DFT results

When MoTi3NbN5 (I4mm) is calculated with PBEsol, the volume is 9.7 Å³ per atom.